Calculated properties

crystal; symmetry; system; functional; remark; result
VTa2NbS8; Pmmm; (001) plane strained biaxially by -3%; RPBE; -; "density of states within about 0.4 eV of the Fermi level 0.530 states/eV per atom; spin polarisation near the Fermi level 12.66 %; largest spin moment on one atom 0.773 μB"
InGaSe2; -; nanosheet; rSCAN; doubtful; ionization energy 6.32 eV